Computed values

Calculations on the 8-formula-unit CaTiO3 perovskite supercell with 4 Na substituted for Ca and 4 Ta for Ti (SG P1, 1 SQS cell, unstressed, pc axes a ≤ b ≤ c) with r2SCAN+rVV10 (remark: not checked against measurements; the perovskite cell's tilts and polarity may come from its cation order; includes local shifts around the defects) yield a mean Ti polar displacement ⟨ua⟩ of 0.003 Å, a mean Ti polar displacement ⟨ub⟩ of 0.023 Å and a mean Ti polar displacement ⟨uc⟩ of 0.085 Å.